At the r2SCAN ΔSCF on r2SCAN+rVV10 geometries level, an S atom (bonded to H and C, and to Al of the surface) of intact adsorbed EtSH on clean amorphous Al2O3 (adsorbed at an areal density of 0.90/nm²) (remark: not checked against measurements; one small patch, and a learned potential made the glass; at best metastable, as a reacted form is lower) shows a S 2p3/2 BE shift from S bonded to H and C in ethyl mercaptan vapor of 1.19 eV, an initial-state part of the S 2p3/2 shift (relative to S bonded to H and C in gaseous EtSH) of 2.25 eV and a final-state (screening) part of the S 2p3/2 shift (relative to S bonded to H and C in gaseous EtSH) of -1.06 eV.
At the PBEsol ΔSCF on r2SCAN+rVV10 geometries level, an In atom (bonded to 3 C, and to O of the surface) of intact adsorbed InMe3 on (0001) surface of β-Si3N4 with OH and NH coverages of 6.0 and 6.0 nm⁻² (adsorbed at an areal density of 0.67/nm²) (remark: its lab check passed, but had no case like this; the surface is metastable, as it has a lower form; its calibration, in a metal, may not carry over) shows an In 3d5/2 core-level binding energy (CLBE, from the surface's pre-adsorption vacuum level, aligned to one measured peak) of 449.48 eV.
According to HSE06 on r2SCAN geometries, an O atom (bonded to 3 In and 1 Zn; 3.03 Å from the defect) at an O vacancy with one H 2.2 Å away (charge -1; as H on metal; the missing O was bonded to 2 In and 2 Ga; the metals nearest to the vacant site are In at 1.5 Å, Zn at 1.7 Å, In at 2.3 Å, Ga at 2.8 Å and Ga at 3.7 Å) in amorphous mixed oxide of indium, gallium and zinc in the atomic proportions 4:2:3 (remark: such values missed their lab check; a learned potential made the glass; metals trap two of the electrons, and in HSE06 such forms are almost never as stable as charge +1; the sign means little, as η is near 1) has a NQCC C_Q for ¹⁷O of -1.92 MHz.
At the r2SCAN + a Boltzmann size-effect model level, LiIr3 (Imm2) ((001) top surface, current in that plane and perpendicular to [100], single crystal with fully diffuse surfaces) (remark: not checked against measurements; its bulk resistivity comes from a calculation that missed its lab check) shows a resistivity of a 5 nm wide square wire at 295 K of 42.6 μΩ-cm, a resistivity of a 10 nm wide square wire at 295 K of 32.9 μΩ-cm and a resistivity of a 20 nm wide square wire at 295 K of 27.8 μΩ-cm.
At the RPBE//rev-vdW-DF2 level, the dissociation of adsorbed HCOOH into adsorbed COOH and H on CO-precovered Ir(111) (7.8 CO per nm²) (periodic surface cell of 1.03 square nanometres) (remark: the layer rearranges into a higher form than its reference, and a lower one may exist; the saddle is mainly another motion than the bond's breaking) shows a reverse activation barrier from the separately adsorbed products of 1.04 eV and a transition-state energy relative to that on the clean surface, both referenced to the gas phase of 0.78 eV.
At the r2SCAN level, t-phase HfO2 (P42/nmc) with 12.5% Al (cation-site basis) and 3.12% compensating O vacancies (O-site basis) (lattice-matched to the polar phase's (111) plane under +2% biaxial strain, own minimum-energy orientation, cation disorder from a single Hf28Al4O62 SQS) (remark: the same calculation in r2SCAN+rVV10 missed its lab check; the monoclinic phase is strongly distorted; the tetragonal cell is distorted, and is tetragonal only on average) shows an energy with respect to the monoclinic-phase film of -40.8 meV per formula unit.
At the rev-vdW-DF2 level, Ti(CH3C(CH3)O) adsorbed on Si/Ti-terminated C54-TiSi2(131) (axes a < b < c) shows a Bader net charge Q_ads of 0.36 e, a change in work function due to adsorption of one adsorbate per 1.11 nm² of -0.40 eV and a highest harmonic wavenumber of the adsorbate of 3011 cm⁻¹.
At the r2SCAN level, an Rh atom dissolved interstitially in amorphous Ta2O5 (net charge -1, mean of per-cell minimum-energy sites) (remark: this method missed its lab check; a learned potential made the glass) shows a NN distance around Rh of 2.01 Å.
At the HSE06 ΔSCF on r2SCAN+rVV10 geometries level, a C atom (bonded to 2 C and F; one of 2 alike) of intact adsorbed hexafluorobutadiene on clean (101)-oriented anatase-type TiO2 surface (adsorbed at an areal density of 0.86/nm²) (remark: its lab check passed, but had no case like this; at best metastable, as a reacted form is lower) shows a C 1s core-level binding energy (CLBE, from the surface's pre-adsorption vacuum level, aligned to one measured peak) of 293.72 eV.
According to r2SCAN, TaAl3 (I4/mmm) (D022 structure, [111] tensile loading, all other stress components relaxed to zero) (remark: past the first instability in r2SCAN) has a [1-10] lateral strain at a longitudinal tensile strain of 15% of -1.3 %, a [1-10] lateral strain at a longitudinal tensile strain of 17.5% of -1.6 %, a [1-10] lateral strain at a longitudinal tensile strain of 20% of -1.7 %, a [1-10] lateral strain at a longitudinal tensile strain of 22.5% of -1.8 %, a [1-10] lateral strain at a longitudinal tensile strain of 25% of -1.9 % and a [1-10] lateral strain at a longitudinal tensile strain of 27.5% of -1.9 %.
According to HSE06 on r2SCAN geometries, an O atom (bonded to 3 Ga; 3.81 Å from the defect) at an O vacancy (charge +2; the missing O was bonded to 3 Ga; nearest metals Ga at 2.3 Å, Ga at 2.3 Å, Ga at 2.9 Å, Ga at 3.0 Å and Zn at 3.3 Å) in Ga-Zn-O in the amorphous phase (Ga:Zn at. ratio 5:1) (remark: such values missed their lab check; a learned potential made the glass; includes a lasting rearrangement of the glass) has a NQCC C_Q for ¹⁷O of 7.02 MHz.
According to r2SCAN on HSE06 geometries, an Au substitutional complexed with a Se substitutional in Si (charge +2, spin 1/2, about Cs symmetry, nucleus: Si with 4 Si at 2.35 to 2.37 Å, 7.82 Å from the atom with the most spin, mean of 2 alike) has an atomic spin population (Voronoi partitioning) of 0.020 electrons.
At the RPBE//rev-vdW-DF2 level, CH3CH2NCH2 adsorbed on Al-terminated Ni2Al3(10-11) (remark: the same calculation in rev-vdW-DF2 missed its lab check on binding energies) shows a Gibbs adsorption energy within the harmonic approximation at 200 °C and 10 Pa of -0.32 eV, a Gibbs adsorption energy within the harmonic approximation at 300 °C and 10 Pa of -0.04 eV and a Gibbs adsorption energy within the harmonic approximation at 400 °C and 10 Pa of 0.24 eV.
According to LAK on r2SCAN geometries, an In atom (bonded to 5 O at 2.13 to 2.18 Å) in In-Zn-O in the amorphous phase (In:Zn at. ratio 1:5) (quenched, defect-free, sample ID 4) (remark: such values missed their lab check, which had only other elements; a learned potential made the glass) has a ¹¹⁵In quadrupolar coupling constant C_Q of 156 MHz.
At the ωB97M-V//ωB97X-D3(BJ) level, gaseous Ru(OH)Cl3 shows a ΔE(singlet → triplet) of 32.1 kJ/mol.
At the r2SCAN+rVV10 on r2SCAN geometries level, an Co atom dissolved interstitially in amorphous La2O3 (averaged over cells with only the lowest-energy site of each counted) (remark: not checked against measurements; a learned potential made the glass; charge or spin leaves the guest in some cells; an electronic state is unsure) shows a (+2/+3) level relative to the valence band maximum of 0.63 eV.